Calculated properties

[MoO₃(C₆H₄NO₂)(OH)]2- in aqueous media, octahedral, singlet, ligand bound by 1 carboxyl O and 1 ring N; ligand, in any protonation state: picolinate; B3LYP-D4/C-PCM with 12 explicit outer waters; mean length of the Mo–O bonds to the ligand's carboxyl donors 2.237 Å; Mo–N(ligand ring) bond length (mean) 2.377 Å; average molybdenum–oxo bond length 1.761 Å; average Mo–OH bond length 2.053 Å; number of solute–outer water hydrogen bonds with the solute as donor 1; nHB accepted from outer-shell waters 8